Computed values

| crystal | functional | aluminum-chlorine distance in the activated complex (bond being broken) [Å] | abs(ν_imag) at the TS, rigid slab [cm-1] | Bader charge on the adsorbate in the transition state (net) [e] | E_ZPE(TS) − E_ZPE(IS) [eV] |
|---|---|---|---|---|---|
| elementary step AlH₂Cl* → AlH₂* + Cl* at the Al/Ru-terminated (110) surface of RuAl | rev-vdW-DF2 | 2.63 | 53 | 0.17 | 0.00 |